* Cs2WI6 in Fm-3m, cubic: MACE-MPA-0 (machine-learned potential) arithmetic mean of the Voigt and Reuss shear moduli 2.29 GPa, E_Hill 6.09 GPa, elastic modulus C11 8.29 GPa, elastic modulus C12 4.66 GPa, elastic modulus C44 2.69 GPa, ν_VRH 0.327
* MnFeCo in P3m1, trigonal: MEAM (force field) arithmetic mean of the Voigt and Reuss shear moduli 55.69 GPa, E_Hill 151.1 GPa, elastic modulus C11 264.7 GPa, elastic modulus C12 132.8 GPa, elastic modulus C13 122.3 GPa, elastic modulus C33 293.5 GPa